DFT results

Task: estimate the DFT-LDA result for Hf0.5Zr0.5O2 (Pca2₁) doped with Si at 9.38% of the cation sublattice (stress-free, one quasi-random Zr15Hf14Si3O64 cell, single domain, axis 1 the long one and 3 along the polarization as counted from fluorite) (remark: not checked against measurements; functionals disagree widely).
Answer: effective piezoelectric coefficient d33,f of a clamped film along c -4.91 pm/V

Q: What does r2SCAN+rVV10 give for ZrO2:Y (Pca2₁, 6.25% cation-site substitution, 1.56% of O sites vacant for charge balance) ((111) film at -3% biaxial strain, one quasi-random Zr30Y2O63 cell, single domain, axis 1 the long one and 3 along the polarization as counted from fluorite) (remark: not checked against measurements)?
A: The d33,eff of a clamped film along the film normal is -6.51 pm/V.

Task: estimate the DFT-LDA result for Ca and Hf co-doped wurtzite AlN (16.7% and 16.7% of cation sites, respectively) ((0001) film at +2% biaxial strain, one quasi-random Al32Ca8Hf8N48 cell, single domain) (remark: the same calculation in r2SCAN+rVV10 missed its lab check).
Answer: d33,eff of a clamped film along the film normal 14.93 pm/V

Task: estimate the r2SCAN meta-GGA result for Zn and Hf co-doped wurtzite AlN (8.33% and 8.33% of cation sites, respectively) ((0001) film at -1% biaxial strain, one quasi-random Al40Zn4Hf4N48 cell, single domain) (remark: the same calculation in r2SCAN+rVV10 missed its lab check).
Answer: d33,eff of a clamped film along the film normal 4.33 pm/V